amorphous InGaZnO4 with a low mass density of 5.24 g cm⁻³, In atom (bonded to 6 O; 3.85 Å from the defect) at an O vacancy holding two H (charge +2; as one H on metal and a hydroxyl; the missing O was bonded to 2 Ga and 1 Zn; nearest metals Ga at 1.8 Å, Zn at 2.0 Å, Ga at 2.7 Å, Zn at 3.1 Å and Zn at 3.6 Å) | r²SCAN (remark: such values missed their lab check, which had only other elements; a learned potential made the glass) | quadrupole coupling C_Q of ¹¹⁵In 218 MHz | field-gradient asymmetry η 0.61